DFT results

| compound | space group | system | theory | result |
|---|---|---|---|---|
| FeB-type lanthanum monosilicide | - | indium on the silicon site (In_{Si}), 25% In doping | r2SCAN | electronic DOS in a window of about ±0.4 eV centered on the Fermi energy 0.803 states/eV per atom |
| ordered Mg0.5Cd0.25Zn0.25S | R-3m | (11-20) facet, slab thickness = 3.7 Å | PBEsol | avg. NN distance r_NN 2.341 Å; z_max − z_min of the slab's atomic positions 3.089 Å; minimum nearest-neighbour distance 2.107 Å |